Simulation summary

HSE06 gives a Si₃-back-bonded C dangling bond near the polar-face interfaces of nitrided SiO2 with 4H-SiC (1.0 Å into the 4H-SiC from interface 2, the C face, (000-1), of 4H-SiC against nitrided SiO2, Fermi level at the VBM of 4H-SiC, against H2 molecules) (remark: one site in one model; not checked against measurements) a formation energy from the H-passivated site (charge +1) of 2.26 eV, a formation energy from the H-passivated site (charge 0) of 2.05 eV and a formation energy from the H-passivated site (charge -1) of 3.76 eV.
HSE06 predicts that the N-N pair (N_i–N_i) in 4H-carborundum in #186 (4H polytype, charge -1, spin 1/2, about C1 symmetry, nucleus: Si with 4 C at 1.84 to 1.89 Å, 2.52 Å from the atom with the most spin) (remark: this charge is never the stable one) has a net spin on the atom (in its Voronoi cell) of 0.041 electrons, a net s spin on the atom (in its PAW sphere) of 0.010 electrons, a net p spin on the atom (in its PAW sphere) of 0.026 electrons and a net d spin on the atom (in its PAW sphere) of 0.003 electrons.
rev-vdW-DF2 gives the band of the C-H stretch of CH bonded to two C and Hf (8 modes per cell) at the reacting site after the step O-H* + Hf(MeCp)2Me(OMe) → O-Hf(MeCp)2(OMe)* + CH4 on Q³ α-cristobalite SiO2(101) surface (4.9 SiOH nm⁻²) (1.6 nm² supercell) (remark: not checked against measurements; the product may have lower forms) an infrared intensity (per cell, field normal to the surface) of 5.7 km/mol.
PBEsol gives Au at a substitutional site (AuMo) in Mo (molybdenum) (remark: this method missed its lab check) a relaxation volume of 1.5 Å³, a slope of the formation energy with tensile biaxial strain in the (110) plane of -28 meV/% and a slope of the formation energy with tensile strain under uniaxial stress along [100] of -13 meV/%.
r2SCAN predicts that an O atom (bonded to 1 Ga and 2 Zn at 1.83 to 1.96 Å) in non-crystalline In–Ga–Zn oxide with [In]:[Ga]:[Zn] = 2:1:1 (melt-quench model no. 7, without defects) (remark: such values missed their lab check; a learned potential made the glass) has a quadrupole coupling C_Q of ¹⁷O of 5.33 MHz and a field-gradient asymmetry η of 0.36.
r2SCAN+rVV10//rev-vdW-DF2 predicts that SiHCl3(a) → SiHCl2(a) + Cl(a) on the Si-terminated (112) face of the tetragonal polymorph of MoSi2 (remark: not checked against measurements) has a reaction energy (each species adsorbed separately) of -1.40 eV.
transition-state theory on rev-vdW-DF2//r2SCAN+rVV10 predicts that the etch step *NbOF2 + *F → NbOF3(g) (the Nb is an adatom, and takes F from the terrace) on Nb(110) bearing 7.3 terrace F per nm² (surface unit cell of 1.23 nm²) (remark: not checked against measurements; a higher saddle may lie on the way; its electronic state is in doubt; the products lie above the transition state) has a log10 of the rate constant of crossing the barrier in s⁻¹ (25 °C) of 8.9, a log10 of the rate constant of crossing the barrier in s⁻¹ (250 °C) of 10.4 and a log10 of the rate constant of crossing the barrier in s⁻¹ (600 °C) of 11.2.
harmonic transition-state theory on RPBE//rev-vdW-DF2 predicts that the elementary step SiBr2Cl* + * → SiBrCl* + Br* on Mo3Si(110) with Si termination has a log10 of the forward rate constant in s⁻¹ (200 °C) of 10.2, a log10 of the forward rate constant in s⁻¹ (300 °C) of 10.7, a log10 of the forward rate constant in s⁻¹ (400 °C) of 11.0 and a log10 of the backward rate constant in s⁻¹ (300 °C, per site at unit coverages) of 10.5.
transition-state theory on rev-vdW-DF2//r2SCAN+rVV10 (no better than guessing on published processes) gives the initial uptake of tricarbonyl(1,3-cyclohexadiene)ruthenium after the inhibitor bis(dimethylamino)dimethylsilane (100 Pa; a full layer wherever it stays) on bare Ru(0001) surface relative to amorphous SiO2 with 4.1 OH nm⁻² (partial pressure of the precursor: 10 Pa) (remark: this method missed its lab check on sticking probabilities; first steps on ideal surfaces, not a film's selectivity; one patch of a glass that a learned potential made; the slab has a lower form; this approach missed its lab check on selectivity; uptake on Ru(0001) is rough; uptake on SiO2 may be too high) a log10 of the uptake rate on Ru(0001) over that on SiO2 (150 °C) of 5.4 and a log10 of the uptake rate on Ru(0001) over that on SiO2 (250 °C) of 4.0.
RPA+rSE@PBEsol//r2SCAN+rVV10 predicts that SiMe3(OMe) adsorbed on Si0.5Ge0.5(100)-(2×1), with one H on each dimer atom (0.82 intact molecules per nm²) (remark: not checked against measurements; one random arrangement of the alloy) has an adsorption energy (negative if bound) of -0.39 eV.
binary-encounter-Bethe (BEB) theory on Hartree-Fock orbitals with an ωB97M-V threshold predicts that gaseous Li(OAc) (name: (acetato)lithium) (remark: not checked against measurements) has a peak total electron-impact ionization cross section of 8.69 Å² and an electron energy at the peak of the ionization cross section of 86 eV.
transition-state theory on PBE0-D3(BJ) gives the gas-phase reaction ZnCl2 + HF → ZnFCl + HCl (remark: not checked against measurements; the saddle lies below the separated products; the barrier from the reactants' complex may be much higher) a log10 of the rate per molecule in s⁻¹ under 100 Pa of the co-reactant (200 °C) of 0.3, a log10 of the rate per molecule in s⁻¹ under 100 Pa of the co-reactant (300 °C) of 1.0 and a log10 of the rate per molecule in s⁻¹ under 100 Pa of the co-reactant (400 °C) of 1.5.
r2SCAN predicts that the Σ3 (112) symmetric tilt grain boundary about the [1-10] axis in CsCl-type RuAl, with an interstitial H (areal solute density 1.15 atoms/nm²) has a shortest H-Ru distance of 1.80 Å, a shortest H-Al distance of 2.03 Å, a Bader charge of the H solute of -0.45 e and an expansion normal to the boundary, relative to the clean one of 0.02 Å.
r2SCAN+rVV10 gives O-covered Al(100) at a coverage of 25.1 O atoms/nm², starting from the clean surface (surface unit cell of 1.27 nm²) (remark: a rebuilt layer, which a real surface needn't reach; from a provisional projection) a mean O-Al ICOHP (added O bonded to 3 Al, with at least one of those over 0.6 Å above it) of -5.53 eV and a mean O-Al bond order ICOBI (added O bonded to 3 Al, with at least one of those over 0.6 Å above it) of 0.50.
scalar-relativistic r2SCAN gives a free pair of neutral titanium and thallium atoms (spin-polarized (unrestricted), lowest state found) an expectation value of S² (2.2 Å apart) of 8.76 and an expectation value of S² (2.4 Å apart) of 8.76.
HISS predicts that defect complex of W_Ga and H near the interface of amorphous HfO2 on amorphous InGa3Zn2O8 (1.5 Å into the a-InGa3Zn2O8 from interface 1) (remark: one site in one model; includes a wider rearrangement of the stack; not checked against measurements) has a binding energy (positive if bound) relative to a free H atom (charge +3 before and after) of 3.45 eV, a binding energy (positive if bound) relative to a free H atom (charge +2 before and after) of 2.28 eV, a binding energy (positive if bound) relative to a free H atom (charge +1 before and after) of 3.54 eV, a binding energy (positive if bound) relative to a free H atom (charge 0 before and after) of 2.96 eV, a binding energy (positive if bound) relative to a free H atom (Fermi level at the VBM of amorphous InGa3Zn2O8) of 7.06 eV and a binding energy (positive if bound) relative to a free H atom (Fermi level at mid-gap of amorphous InGa3Zn2O8) of 5.15 eV.
G0W0 from r2SCAN + r2SCAN relaxation energies predicts that a Ru interstitial (Ru_i) in cubic boron monophosphide (remark: a lower state may be missing; less sure for a partly filled d or f shell; a charge may not be stable; an unsure finite-size correction; not converged with the cell's size; not checked against measurements) has a transition level above valence band (+2/+1) of 0.12 eV.
PBE0-D3(BJ)//ωB97X-D3(BJ) gives gaseous Sn(tBu)(NMe2)2 (name: (tert-butyl)bis(dimethylamido)tin) (remark: not checked against measurements) a vertical ionization energy of 6.36 eV, an adiabatic ionization energy of 5.93 eV, a vertical electron affinity of 1.23 eV, an adiabatic electron affinity of 1.88 eV and an anion vertical detachment energy of 2.16 eV.
harmonic transition-state theory on optB88-vdW//rev-vdW-DF2 predicts that the elementary step MoO(H2O)(NH)* → MoO(NH)* + H2O* on the Mo/N termination of β-Mo2N(001) (remark: the same calculation in rev-vdW-DF2 missed its lab check on barriers) has a log10 of the forward rate constant in s⁻¹ (200 °C) of 7.9, a log10 of the forward rate constant in s⁻¹ (300 °C) of 8.9, a log10 of the forward rate constant in s⁻¹ (400 °C) of 9.6 and a log10 of the backward rate constant in s⁻¹ (300 °C, per site at unit coverages) of 8.0.
r2SCAN+rVV10 gives one Cl atom on free-standing graphene with a six-atom hole (one ring) whose 6 rim atoms each carry one H (at the transition state for passing through) (remark: the spin state depends on the k-mesh) a net spin moment of 0.00 μB.
r2SCAN on r2SCAN+rVV10 geometries gives a Br atom (bonded to B; one of 3 alike) of gaseous boron tribromide (BBr3) (isolated molecule) a Bader charge of Br (ground state) of -0.58 e and a Bader charge of Br (with the core hole, counting its charge) of 0.12 e.
r2SCAN+rVV10 predicts that the (010) face of orthorhombic NiSi (Pnma, b shortest), initially bare, with fluorine adsorbed at an areal density of 10.6 atoms nm⁻² (surface unit cell of 1.13 nm²) (remark: a rebuilt layer, which a real surface needn't reach; the starting surface has a lower form) has a mean Bader charge (added F bonded to 1 Si) of -0.86 e and a mean F-Si bond length (added F bonded to 1 Si) of 1.588 Å.
rev-vdW-DF2//r2SCAN+rVV10 gives the reaction Mo(PhEt)2 → C16H19Mo* + H* (by C-H scission; Mo(PhEt)2 = bis(ethylbenzene)molybdenum) at a full inhibitor layer of butylphosphonic acid (bound by BuPO3H2 → PC4H10O3* + ½ H2; 5.4 per nm²), less one molecule per cell, on W(110) (clean surface) (1.48 nm² surface unit cell) (remark: not checked against measurements; an unconfirmed saddle; the reference layer relaxed to a lower form) a transition-state energy (relative to the separated reactants) of 2.15 eV, an activation barrier (from the adsorbed state) of 2.67 eV and a shift of the transition-state energy by the inhibitor (inhibited less uninhibited surface, each at its best site) of 5.40 eV.
r2SCAN+rVV10 gives Gd-doped, O-deficient tetragonal HfO2 (P42/nmc) with Gd on 12.5% of cation sites and compensating vacancies on 3.12% of O sites (lattice-matched to the polar phase's (001) plane under +2% biaxial strain, own minimum-energy orientation, cation disorder from a single Hf28Gd4O62 SQS) (remark: the tetragonal cell is distorted, and is tetragonal only on average) a volume per cation site of 35.13 Å³ and a mean in-plane stress (positive if tensile) of 6.8 GPa.
r2SCAN+rVV10 predicts that Br-covered Ru(0001) at a coverage of 5.3 Br atoms/nm², starting from the clean surface (surface unit cell of 0.76 nm²) (remark: from a provisional projection) has a mean Br-Ru ICOHP (added Br bonded to 3 Ru, in an fcc hollow) of -1.73 eV and a mean Br-Ru bond order ICOBI (added Br bonded to 3 Ru, in an fcc hollow) of 0.28.
ωB97M(2)//PBE0-D3(BJ) predicts that the gas-phase reaction PH2(tBu) → PH(tBu) + H has a bond dissociation enthalpy at 298 K of 343.9 kJ/mol.
LDA gives Ca-substituted perovskite SrTiO3 (4 Ca on Sr sites per 8 formula units) ((001)-oriented film, +2% biaxial epitaxial strain, one SQS supercell, Pm symmetry, a_pc ≤ b_pc) (remark: not checked against measurements; for one orientation of the dopants) a lattice constant a of 3.899 Å, a lattice constant b of 3.899 Å, a lattice constant c of 3.753 Å and a volume per formula unit of 57.06 Å³.
r2SCAN+rVV10 predicts that the reaction SiH4(g) → SiH3* + H* (dissociative adsorption) at the two atoms of one dimer (bare Si and bare Si) on clean Si(001)-2×1, with one P atom just under the site (2.36 nm² cell) has a zero-point correction to the activation barrier (from the adsorbed state) of -0.01 eV, a zero-point correction to the transition-state energy (relative to the separated reactants) of 0.03 eV, a zero-point correction to the adsorption energy before reaction of 0.04 eV and a zero-point correction to the reaction energy (from the separated reactants to the product) of 0.06 eV.
PBEsol gives antipolar orthorhombic (Pbca) ZrO2 with Si on 12.5% of the cation sites, with the dopants clustered on neighbouring sites (no external stress, supercell composition Zr28Si4O64) (remark: not checked against measurements; the monoclinic phase is strongly distorted) an energy relative to the monoclinic phase of 88.4 meV per formula unit.
RPBE + defect scattering theory predicts that Sb at a substitutional site (SbIr) in Ir (iridium) in #225 has a residual resistivity in the dilute limit of 4.27 μΩ cm per at.%.
r2SCAN-D4/SMD//B3LYP-D4 predicts that the wet-etch step in which H2SO4 in water breaks the W-O bond of the WO3 cluster model WO2(OH)-OWO2OH (with 3 extra waters treated explicitly, 1 mol L⁻¹ preassembled etchant, metal first coordinates the incoming group) (remark: this method missed its lab check; the change with temperature is unreliable; a lower path may exist; the metal has fewer neighbors than in many solids, so may react far more easily than its film; the metal may hold too few waters; ωB97M-V's barriers on metals are below measured ones; forms with a further bridge, which can be much lower, were left out) has a log10 of the Eyring rate per bond in s⁻¹ (80 °C, 1 mol/L of preassociated etchant) of 6.7 and a log10 of the Eyring rate per bond in s⁻¹ (160 °C, 1 mol/L of preassociated etchant) of 7.8.
HSE06 (relaxed in HSE06) predicts that an O vacancy holding two H in amorphous Ga-Zn oxide (Ga:Zn = 1:5) (remark: a learned potential made the glass; not checked against measurements) has a standard deviation over sites of the reaction energy per H of filling the vacancy from H2 gas (charge 0 when empty and 0 when filled, Fermi level at the conduction band minimum) of 0.30 eV and a standard deviation over sites of the reaction energy per H of filling the vacancy from H2 gas (charge +2 when empty and 0 when filled, Fermi level at the conduction band minimum) of 0.39 eV.